Calculated properties

An N atom (bonded to 1 Si at 1.71 Å and 3 Ga at 2.00 to 2.13 Å; bonded to the added Si; 1.5 Å into the GaN from the interface at the Ga face (0001) of GaN) at a Ga dangling bond (backed by three N) with Si in place of the Ga (charge +2; 1.4 Å into the GaN from the interface at the Ga face (0001) of GaN) in a stack of GaN(0001) with an overlayer of Al2SiO5 was studied in r2SCAN ΔSCF on HSE06 geometries (remark: atoms' shifts narrowly missed their lab check; one small model of the interface), where its N 1s chemical shift relative to the same atom in the absence of the defect equals 1.89 eV.
Within harmonic transition-state theory on rev-vdW-DF2, AlHI2* dissociation to AlI2* + H* on the (110) face of Al-terminated D0₂₃ (ZrAl3-type) ZrAl3 (remark: this method missed its lab check on barriers) is found to have a log10 of the rate constant of the forward reaction in s⁻¹ at 200 °C of 10.4, a log10 of the rate constant of the forward reaction in s⁻¹ at 300 °C of 11.0, a log10 of the rate constant of the forward reaction in s⁻¹ at 400 °C of 11.4, a log10 of the reverse reaction rate per site in s⁻¹ at unit coverages and 300 °C of 11.7 and a base-10 logarithm of the reactive sticking coefficient at 300 °C of 0.0.
Within RPBE on rescaled rev-vdW-DF2 geometries, inward diffusion of H at the ferromagnetic Co(0001) surface (the most weakly bound atom of an adsorbed layer of 14.7 H atoms/nm² (7 per cell), with the others left on the surface, from its most stable site up to 2.15 Å deep to that 2.15 to 4.3 Å deep) (remark: not checked against measurements) is found to have an overall energy barrier without zero-point correction of 0.56 eV.
Within r2SCAN+rVV10//rev-vdW-DF2, the reaction Rh(EtCp)(cod)* + O* → Rh(EtCp)* + cyclo[CH(O)CH2CH2CHCHCH2CH2CH]* on Rh(100) (cod: 1,5-cyclooctadiene) (remark: the same calculation in rev-vdW-DF2 missed its lab check; an adsorbed state has a lower form, perhaps behind a barrier; only an estimate, as no saddle converged) is found to have a transition-state energy relative to the separately adsorbed reactants of 3.48 eV.
Al on Ga's site next to Li on Ga's site in β-Ga2O3 (C2/m) (charge -2, on the Ga site with 6 O at 1.94 to 2.07 Å, atom: Al with 6 O at 1.80 to 2.09 Å, part of the defect) was studied in HSE06 ΔSCF on r2SCAN geometries (remark: such values missed their lab check, which had only other elements), where its Al 2p binding energy minus that of aluminum substituting for gallium in charge state 0 equals -1.06 eV.
Within ωB97X-D3(BJ), the pre-reactive complex for the protonolysis reaction Ta(CH3O)Br4 + CH3OH → Ta(CH3O)2Br3 + HBr in the gas phase (S = 0) is found to have a H–Br distance (bond formed in the reaction) of 2.55 Å and a H–Br Mayer BO (bond made in the reaction) of 0.03.
SiCl3OC(CH3)(CHC(CH3)(O)) adsorbed on Ni/Si-terminated NiSi(010) (axes b < a < c) was studied in rev-vdW-DF2 (remark: a lower, chelated state may have been missed), where its zero-point energy change on adsorption (ΔZPE) equals -0.02 eV, its sum of net atomic Bader charges over the adsorbate equals -1.61 e, its adsorption-induced work function change at a coverage of one adsorbate per 1.73 nm² equals -0.69 eV and its highest harmonic wavenumber of the adsorbate equals 3061 cm^-1.
the gas-phase dissociation InCl2(hmds)⁺ → InCl2 + hmds⁺ (rearranged) (hmds: bis(trimethylsilyl)amido) was studied in ωB97M-V//ωB97X-D3(BJ) (remark: not checked against measurements), where its fragmentation energy at 0 K equals 0.61 eV.
Within HSE06 ΔSCF on r2SCAN+rVV10 geometries, a Si atom (bonded to 3 Cl and Si, and to N of the surface; one of 2 alike) of intact adsorbed Si2Cl6 on beta-Si3N4 (0001) (clean surface) (surface coverage 0.67 nm⁻²) (remark: its lab check passed, but had no case like this; the surface is metastable, as it has a lower form; partly dissociated, with a bond stretched by over 18%; at best metastable, as a reacted form is lower) is found to have a Si 2p3/2 core-level binding energy (CLBE, from the surface's pre-adsorption vacuum level, aligned to one measured peak) of 107.87 eV and a Si 2p3/2 chemical shift referenced to the substrate's own Si 2p3/2 line of 1.06 eV.
Within HSE06 on r2SCAN+rVV10 geometries, Y-substituted polar orthorhombic HfO2 with Y on 12.5% of cation sites and 3.12% of the O sites vacant to compensate it ((111) epitaxial film, biaxial strain of +2%, alloy modelled by one Hf28Y4O62 SQS, spatially uniform switching via a tetragonal structure) is found to have a calculated energy gap (at the transition state) of 5.5 eV.
The reaction HBr(g) → Br(surface) + 1/2 H2(g) on Br-adsorbed Pd(111) (θ = 11.4 Br/nm², initially adsorbate-free surface) (periodic surface cell, 0.79 nm² in area) was studied in r2SCAN+rVV10 (remark: this method missed its lab check; a rebuilt layer, which a real surface needn't reach; its electronic state is in doubt; r2SCAN+rVV10's magnetism here may be an artefact), where its cumulative average reaction energy up to this coverage, starting from zero equals -0.81 eV.
the gas-phase abstraction IrCl(CO)3 + SiCl3 → Ir(CO)3 + SiCl4 was studied in r2SCAN-D4//ωB97X-D3(BJ) (remark: the same calculation in ωB97M-V missed its lab check on transition metals' reaction enthalpies; strong spin-orbit coupling is left out), where its enthalpy change of the reaction at 298 K equals -66.0 kJ/mol.
Within r2SCAN+rVV10//rev-vdW-DF2, Al(EtCp)I adsorbed on Al-terminated NiAl(100) (remark: the same calculation in rev-vdW-DF2 missed its lab check; an adsorbate's ring lies on the surface, and has nearly left its metal) is found to have a formation energy ΔEf with respect to solid aluminum and gaseous CH4, HI and H2 of 4.18 eV.
Within PBE0-D3(BJ)/SMD//B3LYP-D4, the aqueous oxidation of the Si-H bond of Si(SiH3)2F-H (a cluster model of silicon) by peracetic acid with HF (3 further explicit waters, etchant at 1 mol/L, its parts already together, multistep oxidation) (remark: this method missed its lab check) is found to have a Gibbs energy change ΔG for forming the prereaction complex from the separated reactants at 25 °C of 22.2 kJ/mol, a relative Gibbs energy of the intermediate adduct (25 °C, separated reactants taken as zero) of 35.3 kJ/mol, a Gibbs energy of the second transition state relative to the separated reactants, H–O forms, Si–H breaks, O–O breaks and 2 H transfers, 25 °C of 79.2 kJ/mol and a product-complex free energy at 25 °C, referenced to the free reactants of -425.1 kJ/mol.
An O atom (of a hydroxyl; neighbours Zn at 1.95 Å (which has 3 O), Zn at 2.00 Å (4 O), Zn at 2.22 Å (5 O); H at 0.976 Å; 0.98 Å from the defect) at interstitial H (charge -1; as a hydroxyl; nearest metals Zn at 2.4 Å, Ga at 2.4 Å, Zn at 2.5 Å, Zn at 2.6 Å and Ga at 2.6 Å) in amorphous In-Ga-Zn-O (In:Ga:Zn = 1:3:6) was studied in LAK on r2SCAN geometries (remark: such values missed their lab check; a learned potential made the glass; metals trap two of the electrons, and in HSE06 such forms are almost never as stable as charge +1; includes a lasting rearrangement of the glass), where its ¹⁷O C_Q equals -6.00 MHz and its quadrupolar asymmetry parameter ηQ equals 0.24.
Within r2SCAN+rVV10, the band of the Si-H stretch of SiH bonded to three Si (2 modes per cell) beside the reacting site before the step Ge2H6(g) → GeH3* + GeH3* (at two bonded surface atoms (bare Ge and bare Ge)) on otherwise H-covered Si(110) (1.3 nm² cell) (remark: not checked against measurements) is found to have an integrated IR absorption intensity per cell, polarised along the surface normal of 21 km/mol.